crystal & case & theory & remark & q (E_VBM ≤ E_F ≤ E_CBM, Si0.75Ge0.25) [e] \\
\hline
an O vacancy near the interface of SiO2 on Si0.75Ge0.25(001) strained to Si & 0.4 Å into the amorphous SiO2 from interface 1 & DFT-HSE06 & one site in one model; shallow levels aren't counted & 0.00 \\